First-principles data

ordered In0.75Al0.25Sb in C2/c, no. 15 was studied in optPBE-vdW (remark: doubtful: it includes the strain energy of another functional's geometry), where its energy per atom referenced to the C2/m-ordered phase with 42% unlike pairs equals 2.657 meV/atom.